Crystal  Symmetry  Method  Remark  Electron effective mass [m₀]
Ag2CdPbS4  I-42m  HSE06  -  0.11
NaLiSeO4  I-4  PBEsol  -  0.67
BaCa3Be2N4  Amm2  PBEsol  -  0.31
Sr2CuInO3Te  P4/nmm  r²SCAN  -  0.22
BiTaS4  I41/a  GAM  -  0.54
Ta3NbCo4Si4  P-43m  GAM  -  0.27
ZnSnBr6  R-3  mTASK  -  0.54
Mg3Al2Se6  R3  optPBE-vdW  -  0.23
Ba2Al3GaTe8  P-42m  PBEsol  -  0.27
Be4ZnCdSe6  P1  OFR2  -  0.40
LuInV2O8  I-4  r²SCAN  doubtful  1.52
Li6NO5I  F-43m  HSE06  -  0.94
SrAl2Ge2O8  P-3  mTASK  -  0.54
K3Lu3SeS5  P31m  PBEsol  -  0.54
Cs2MgPbS4  I-42m  MS-B86bl  -  0.78
ZnCd3As4P4  P1  PBEsol  -  0.24
CaTiTeO6  P312  LDA  -  0.75
In6TeS5  Cm  r²SCAN+D3(BJ)  -  0.17
Zn5SSe4  I-4m2  r²SCAN+D3(BJ)-ATM  -  0.14
CdZn3SeTe3  R3m  LDA  -  0.06
CdZn4S4Se  R3m  optB88-vdW+U  -  0.15
CaMg7SeSTe6  Pm  TASK  -  0.30
SrZrO2S  P4mm  PBEsol  -  0.50
Cd5S4Se  I-4  HLE17  -  0.20
RbLuRuH6  F-43m  PBEsol+SOC  -  0.79
Cd3Be3Se5Te  P3m1  r²SCAN  -  0.18
KLi2SbSe2S2  Fmm2  PBEsol  -  0.56
SrSnS2  Cm  LDA  -  0.22
Sn2Ge2SSe3  Pm  r²SCAN  doubtful  0.37
InGaAlP3  Cm  AM05  -  0.36
Hg3Zn3Se5Te  P3m1  HSE06  -  0.06
Mg2Zn3Se2Te3  R3m  HSE06  -  0.19